DFT results

Compound	Space group	Theory	Result
Sr3CoNbO7	I41cd	r²SCAN+U	enthalpy of formation -2.83 eV/atom
ErMoO4Cl	C2/m	r2SCAN meta-GGA	Cl 3p electron count per atom (filled states) 5.5; DOS-weighted average of E − E_VBM over occupied Cl 3p states -1.10 eV
lithium superoxide	Pbca	r2SCAN meta-GGA	B/G 1.93; P-wave velocity VP 5.75 km s⁻¹; vt 3.18 km s⁻¹; vm 3.55 km s⁻¹; Debye temperature 498 K; κ_min 1.5 W/m-K
Ba2Pd(AsO4)2	C2/m	r2SCAN meta-GGA	B/G 2.78; P-wave velocity VP 4.21 km s⁻¹; vt 2.08 km s⁻¹; vm 2.33 km s⁻¹; Debye temperature 267 K; κ_min 0.69 W/m-K
Ga2CrCl8	C2/m	r²SCAN+U+rVV10	magnetization M 0.00 Bohr magnetons per atom
Ca2Ag4GaAl3	P-4m2	r2SCAN meta-GGA	calcium 3d density of states at the Fermi energy per eV per calcium atom 0.46; silver 4d density of states at the Fermi energy per eV per silver atom 0.066; gallium 4s density of states at the Fermi energy per eV per gallium atom 0.046; gallium 4p density of states at the Fermi energy per eV per gallium atom 0.47; aluminum 3p density of states at the Fermi energy per eV per aluminum atom 0.66
CoSnAs	P21/c	r2SCAN meta-GGA	average Bader volume per Co atom 12.9 Å³; average Bader volume per Sn atom 20.9 Å³; average Bader volume per As atom 19.8 Å³
Rb4Ge(P2S6)2	C2/c	r²SCAN with spin–orbit coupling	spin splitting ΔEVB 0.00 meV; linear spin-splitting coefficient for holes 0.00 eV Å; spin splitting of the conduction band 0.00 meV; CB spin-splitting coefficient α 0.00 eV Å
Na2NdDyS4	P2/m	r2SCAN meta-GGA	nearest-neighbour Dy–S distance 2.76 Å; nearest-neighbour Nd–S distance 2.83 Å; nearest-neighbour Na–S distance 2.90 Å
NaNiRhCl6	P-31c	r²SCAN+U shifted to the HSE06 gap	threshold energy for direct absorption of 1 per micrometer 3.55 eV; calculated absorption onset relative to the band gap 0.07 eV; threshold energy for direct absorption of 10 per micrometer 3.67 eV; linear absorption coefficient (direct transitions, 589 nm) 0.00 per μm; maximum theoretical PV efficiency for a 0.5-micrometer-thick absorber (direct absorption only) 1.1 %
RbVO(PO4)	P212121	r²SCAN+U	B/G 2.05; P-wave velocity VP 4.37 km s⁻¹; vt 2.38 km s⁻¹; vm 2.65 km s⁻¹; Debye temperature 315 K; κ_min 0.81 W/m-K
SrPtN	P42/mmc	r2SCAN meta-GGA	hyperbolic bandwidth 1.23 eV; mean imaginary part of the interband dielectric function from 800 to 2500 nm 11
Pr3NS3	Pnma	r2SCAN meta-GGA	E(VB) − E(VB−1) 0.00 eV
Ba2Pd4AgGa3	P-4m2	r2SCAN meta-GGA	Ga 4s electron count per atom (filled states) 1.4; band center ε_4s − EF of occupied Ga states -6.28 eV; Ga 4p electron count per atom (filled states) 2.2; band center ε_4p − EF of occupied Ga states -2.56 eV
plutonium(IV) selenite	P21/c	r²SCAN+U	enthalpy of formation -1.81 eV/atom
Y6RhGa2	P-62m	r2SCAN meta-GGA	(ρλ)_max (worst transport axis) 72.2 ×10⁻¹⁶ Ω m²